DFT results

a 2-atom Mo cluster on monolayer MoTe2, lowest form found, unreacted with the surface by r2SCAN+rVV10 (remark: this method missed its lab check; the cluster lies on the sheet's other side; rests on an intact structure that is metastable against reacting with the surface) → E_bind per atom, free-atom reference (positive = stable) 2.14 eV
titanium nitride (Ti2N) [#136], He interstitial migration by DFT-r2SCAN (remark: not checked against measurements; in at least one functional the barrier is too small to resolve) → classical migration barrier in the [001] direction (no zero-point correction) 0.03 eV, energy barrier to diffusion along [001] with zero-point correction 0.01 eV
B3 AlSb, S dopant on a Sb site (S_Sb), charge +1, no free-carrier scattering, 1e20 defects/cm³ by PBEsol (partly with r2SCAN force constants) + T-matrix and Boltzmann transport (remark: the same calculation in r2SCAN missed its lab check on dopants that give free carriers; the defect's scattering is probably a little low) → mean defect-induced phonon scattering rate at 0.5 THz 0.045 ns⁻¹, mean defect-induced phonon scattering rate at 1 THz 0.83 ns⁻¹, mean defect-induced phonon scattering rate at 1.5 THz 11 ns⁻¹, mean defect-induced phonon scattering rate at 2 THz 59 ns⁻¹, mean defect-induced phonon scattering rate at 3 THz 110 ns⁻¹
alpha-Al2O3 [R-3c], Ni on Al's site, charge 0, spin 1/2, about C1 symmetry, nucleus: O with 3 Al at 1.88 to 2.00 Å and 1 Ni at 1.89 Å, 1.89 Å from the atom with the most spin by DFT-HSE06 → ¹⁷O A-tensor eigenvalue of smallest magnitude -4.39 MHz, ¹⁷O HFC principal value Aii (second largest in magnitude) -4.72 MHz, principal component of A(¹⁷O) with the largest absolute value 11.7 MHz, core correction A1c to the ¹⁷O Fermi-contact hyperfine coupling -5.78 MHz